Computed values

According to DFT-r2SCAN, a Zn atom (bonded to 4 O; 3.89 Å from the defect) at interstitial H (charge -1; as a hydroxyl; nearest metals Zn at 2.5 Å, Ga at 2.7 Å, In at 2.9 Å, Ga at 3.3 Å and Ga at 3.6 Å) in amorphous InGaZnO4 of low density (5.24 g/cm³) (remark: not checked against measurements; a learned potential made the glass; metals trap two of the electrons, and in HSE06 such forms are almost never as stable as charge +1; includes a lasting rearrangement of the glass; without the cell's charged background, about 0.2 eV higher per unit of positive charge; with the core hole its sign may differ) has an initial-state zinc 1s core-electron binding energy minus its mean value in the film without defects of -0.03 eV and a ΔE$_B$(Zn 1s, initial state) with respect to the same site in the defect-free cell of 0.04 eV.